Computed values

According to RPBE, Ti3 cluster on Co(0001) (lowest flat-lying form) has a shortest Ti-Ti distance in the cluster of 3.16 Å, a shortest interatomic distance to Co in the surface of 2.16 Å, a sum of the Bader charges of the cluster atoms of 2.55 e, a net spin magnetisation of the cluster by Hirshfeld partitioning of 2.1 μ_B and an E_adh, frozen free-cluster reference (positive = bound) of 11.16 eV.

At the r2SCAN+rVV10 level, a 5-atom Ti cluster on bare Si(100), with buckled dimers (p(2×2)) (lowest heaped or upright form) (remark: an atom lies within the surface) shows a shortest Ti-Ti distance in the cluster of 2.57 Å, a shortest interatomic distance to Si in the surface of 2.52 Å, a sum of the Bader charges of the cluster atoms of 4.24 e, a net spin magnetisation of the cluster by Hirshfeld partitioning of 2.3 μ_B and an E_adh, frozen free-cluster reference (positive = bound) of 15.52 eV.

At the r2SCAN+rVV10 level, a 4-atom Ti cluster on TiN(111), with a full layer of O in the places of the next N (lowest heaped or upright form) (remark: an idealized termination) shows a shortest Ti-Ti distance in the cluster of 2.56 Å, a shortest interatomic distance to O in the surface of 2.01 Å, a sum of the Bader charges of the cluster atoms of 3.44 e, a net spin magnetisation of the cluster by Hirshfeld partitioning of 2.5 μ_B and an E_adh, frozen free-cluster reference (positive = bound) of 10.72 eV.

At the r2SCAN+rVV10 level, graphene-supported Ti_2 cluster (lowest heaped or upright form) shows a shortest Ti-Ti distance in the cluster of 2.42 Å, a shortest interatomic distance to C in the surface of 2.42 Å, a sum of the Bader charges of the cluster atoms of 0.72 e, a net spin magnetisation of the cluster by Hirshfeld partitioning of 4.8 μ_B and an E_adh, frozen free-cluster reference (positive = bound) of 1.81 eV.

At the r2SCAN+rVV10 level, Ti2 cluster on Ir(111) (lowest flat-lying form) shows a shortest Ti-Ti distance in the cluster of 3.26 Å, a shortest interatomic distance to Ir in the surface of 2.30 Å, a sum of the Bader charges of the cluster atoms of 2.50 e, a net spin magnetisation of the cluster by Hirshfeld partitioning of 0.0 μ_B and an E_adh, frozen free-cluster reference (positive = bound) of 11.37 eV.

According to r2SCAN+rVV10, a 5-atom titanium nucleus on the clean GaN(10-10) surface (lowest flat-lying form) (remark: the flat form isn't level) has a shortest Ti-Ti distance in the cluster of 2.62 Å, a shortest interatomic distance to N in the surface of 1.83 Å, a sum of the Bader charges of the cluster atoms of 3.61 e, a net spin magnetisation of the cluster by Hirshfeld partitioning of 1.8 μ_B and an E_adh, frozen free-cluster reference (positive = bound) of 15.31 eV.